First-principles data

| Compound | System | Theory | Remark | Isotropic part of the ¹¹⁵In hyperfine tensor [MHz] | ¹¹⁵In HFCC (smallest-magnitude principal component) [MHz] | Intermediate-magnitude principal value of the ¹¹⁵In hyperfine tensor [MHz] | ¹¹⁵In HFCC (largest-magnitude principal component) [MHz] |
|---|---|---|---|---|---|---|---|
| low-density a-InGaZnO4 model with ρ = 5.53 g·cm⁻³ | In atom (neighbours O at 2.10, 2.11 and 2.11 Å; nearest metal Zn at 2.74 Å; 2.06 Å from the defect) with the most spin in its sphere at an O vacancy holding one H (charge 0; as H on metal; the missing O was bonded to 2 In, 1 Ga and 1 Zn; nearest metals Zn at 1.6 Å, In at 2.1 Å, In at 2.7 Å, Ga at 3.2 Å and Zn at 3.5 Å) | r²SCAN | not checked against measurements; a learned potential made the glass; this method's Ga and In couplings were 30 to 70% too small in two measured radicals; the isotropic part lacks core polarization; this form is never the stable one in HSE06 | 4945 | 4847 | 4850 | 5138 |